reaction Rh(cyclo[CH2CHCHCHCHCH])(EtCp)* → Rh(EtCp)* + cyclo[CH2CHCHCHCHCH]* on Rh(100) by RPBE//rev-vdW-DF2 (remark: an adsorbate's ring lies on the surface, and has nearly left its metal; the barrier may be far too high, as the path may not begin at the reactant's lowest pose) -> activation barrier from the adsorbed reactant 0.77 eV
quartz (SiO2) [P3221, No. 154], K–C complex (K_i–C_O), charge 0, spin 1/2, about C1 symmetry by DD-PBE0 on HSE06 geometries -> net spin on all the C atoms 0.84 electrons, net spin on all the K atoms 0.00 electrons, net spin on all the O atoms 0.12 electrons, net spin on all the Si atoms 0.05 electrons